Computed values

Crystal; Symmetry; Method; E_surf [J m-2]
(111) TaMn₂Pt₉ surface; P4/mmm, No. 123; r2SCAN; 2.19